Simulation summary

Formula & Case & Functional & Remark & S–T gap E_singlet − E_triplet (without ZPVE) [eV] \\
\hline
gaseous Rh(EtCp)2⁻ & triplet, anion of: bis(ethylcyclopentadienyl)rhodium & ωB97M-V//ωB97X-D3(BJ) & a ground state's spin is unsure & 0.17 \\
gaseous NiCp(OH) & name: (cyclopentadienyl)(hydroxo)nickel & PBE0-D3(BJ)//ωB97X-D3(BJ) & the singlet is spin-contaminated, so the true gap is probably about twice this & 0.46 \\